Calculated properties

| crystal | space group | case | theory | remark | result | experiment |
|---|---|---|---|---|---|---|
| MoO$_3$ | P4/nmm | - | GGA-PBE | doubtful: it includes the strain energy of another functional's geometry | ΔH$_f$ -1.92 eV/atom | MoO3 (molybdite, Pnma): formation enthalpy = -745.2 kJ/mol (298 K) |
| AgAlSeS | P$\bar{4}$ | 2 + 2 superlattice | GGA-PBEsol | - | hole eff. mass (directional harmonic avg.) 0.532 m0 | - |
| NiVPt | P4/mmm | 2 + 2 superlattice | MACE-MPA-0 (machine-learned potential) | - | G$_{VRH}$ 21.42 GPa; E$_{Hill}$ 61.30 GPa; Poisson's ratio ν$_H$ in the Hill approximation 0.431; longitudinal wave velocity of the polycrystalline aggregate 3.986 km s⁻¹; v$_t$ (polycrystal) 1.389 km s⁻¹; Debye temperature from elastic wave velocities 189.8 K | - |
| Zr$_2$SeTe$_3$ | P3m1 | - | LDA | - | average DOS within approximately ±0.4 eV of the Fermi level 0.331 states/eV per atom | - |
| InGaNAs | P3m1 | - | r²SCAN | - | average DOS within approximately ±0.4 eV of the Fermi level 0.079 states/eV per atom | - |
| Ge$_2$Sb$_2$S$_5$ | - | ultrathin sheet | PBE0@PBE | - | VBM depth below vacuum 5.99 eV | - |
| ZnMnSeS | P3m1 | 2 + 2 superlattice | LDA | - | highest spin magnetic moment among all atomic sites 4.784 Bohr magnetons | - |
| PtS2 | - | sheet | MS2 | - | electron affinity χ 4.49 eV | - |
| CsSnClIBr | P4/mmm | 1 + 1 superlattice | r²SCAN | - | electron effective mass m* 0.10 m0 | - |
| Nb$_2$CO | R$\bar{3}$m | - | MACE-MPA-0 (machine-learned potential) | - | atomic volume 11.6 A^3/atom | - |
| EuCd$_2$Sb$_2$ | P$\bar{3}$m1 | - | GGA-PBE | - | average DOS within approximately ±0.4 eV of the Fermi level 0.578 states/eV per atom; near-E$_F$ spin polarization 76.30 %; highest spin magnetic moment among all atomic sites 6.619 Bohr magnetons | - |
| Sc$_2$AlGaN$_4$ | P4/mmm | 3 + 3 superlattice | GGA-PBE | - | D$_{calc}$ 4.790 g/cm³; ⟨d$_{NN}$⟩ 2.163 angstrom; a 3.091 angstrom; unit cell dimension c 26.41 angstrom; mean bond length at the Ga site for 6-fold coordination 2.210 angstrom; mean bond length at the Al site for 6-fold coordination 2.172 angstrom | - |
| Ge$_2$SiCAs$_4$O$_2$ | P1 | 2 + 2 superlattice | GGA-PBEsol | - | hole eff. mass (directional harmonic avg.) 0.481 m0 | - |
| Ba$_2$ZnMoO$_6$ | Fm$\bar{3}$m | - | LDA | - | atomic volume 12.8 A^3/atom | - |
| TiNbRe$_2$ | C2/m | - | GGA-PBE | - | atomic volume 15.8 A^3/atom | - |
| 2H-CuGaO$_2$ | P6$_3$/mmc | - | RPBE+D3 | - | calculated E$_{gap}$ 0.77 eV | CuGaO2 (delafossite): optical gap = 3.6 eV (direct absorption edge) |
| ZrSnS$_3$Te | P2$_1$ | 4 + 4 superlattice | AM05 | doubtful: it includes the strain energy of another functional's geometry | ΔH$_f$ -0.59 eV/atom | - |
| TaNbC | P3m1 | - | GGA-PBE | - | average DOS within approximately ±0.4 eV of the Fermi level 0.383 states/eV per atom | - |
| Sc$_2$TaNbO$_8$ | Cmmm | 1 + 1 superlattice | LDA | - | calculated E$_{gap}$ 2.02 eV | - |
| rocksalt HfN | - | - | GGA-PBE | - | bulk elastic modulus 265 GPa | bulk modulus = 260 GPa |
| GaAlAs$_2$ | P3m1 | - | GGA-PBEsol | - | hole eff. mass (directional harmonic avg.) 0.161 m0 | - |
| CsLuSeS | P2$_1$/m | 2 + 2 superlattice | r²SCAN | - | hole eff. mass (directional harmonic avg.) 0.510 m0 | - |
| ScGaN$_2$ | P3m1 | - | PET-OMAD-S (machine-learned potential) | - | atomic volume 12.8 A^3/atom | - |
| CoRhNi$_2$Cu$_2$ | Pmm2 | 2 + 2 superlattice | PET-OMat-S (machine-learned potential) | - | ΔH$_f$ 0.09 eV/atom | - |